Calculated properties

r²SCAN run on MoAl2O6 (P42/mnm) finished: magnetization M = 0.00 μB per atom
band alignment (HSE06, as a correction to r²SCAN) run on MgY2GeO6(010) slab (P21/c), against: Si finished: HSE06 conduction band offset relative to silicon = 3.28 eV, HSE06 hole injection barrier from silicon = 2.30 eV, lowest barrier to carrier injection from silicon with the HSE06 hybrid functional = 2.30 eV
HSE run on Mg12C15H16Cl24 (P3) finished: calculated band gap = 2.75 eV
HSE run on Ge10Si7 (R-3m) finished: calculated lowest direct bandgap = 1.64 eV, calculated fundamental gap including spin–orbit effects = 1.64 eV, calculated density = 3.62 g/cm³, decomposition energy ΔEd (compound minus competing phases) = 53 meV/atom
r²SCAN+rVV10 run on Ba2Pa2Hf2N7 (P-4m2) finished: ΔEf = -1.70 eV atom⁻¹
HSE run on Li4Sr2CaGe2N6 (Cm) finished: calculated lowest direct bandgap = 3.70 eV, calculated fundamental gap including spin–orbit effects = 3.62 eV
r²SCAN+rVV10 run on BiAlHf2Ti4O16 (P2/c) finished: magnetization M = 0.00 μB per atom
r²SCAN run on InCd3HgLiTe2Se4 (P-421m) finished: ΔEf = -0.69 eV atom⁻¹
r²SCAN run on TcIn14SrO24 (P-1) finished: ΔEf = -1.88 eV atom⁻¹
r²SCAN run on ZrWSi (P4/nmm) finished: calculated density = 9.76 g/cm³, decomposition energy ΔEd (compound minus competing phases) = 95 meV/atom, cohesive energy of the solid = 6.69 eV atom⁻¹, N(EF) = 0.59 per eV per atom
r²SCAN+rVV10 run on In4Ni6CsSb4 (P6/mmm) finished: mean specific surface energy of the Wulff polyhedron = 0.65 J/m^2, fraction of the Wulff shape covered by the predominant {hkl} family = 48 %, Wulff shape flatness = 2.41, crystal elongation from the Wulff construction = 1, Wulff shape sphericity Ψ = 0.82, ΔEf (5 nm particle) = -0.170 eV atom⁻¹
GGA-PBEsol run on NbPd7Zn7KF48 (P1) finished: shear elastic modulus = 22 GPa, Young's modulus of elasticity = 53 GPa